Simulation summary

Q: What does r2SCAN+rVV10 give for monoclinic NiCr2S4 (space group No. 11) (remark: the magnetic order is undecided)?
A: The net magnetic moment μ is 0.00 μ_B/atom.

Q: What does r2SCANh give for Ca2RuH4 (space group I4/mmm)?
A: The net magnetic moment μ is 0.00 μ_B/atom.

Task: estimate the r²SCAN result for tetragonal CoNi2Cu (space group No. 123).
Answer: net magnetic moment μ 0.78 μ_B/atom

Task: estimate the r2SCAN+U result for cubic YCrF6 (space group No. 225).
Answer: net magnetic moment μ 0.00 μ_B/atom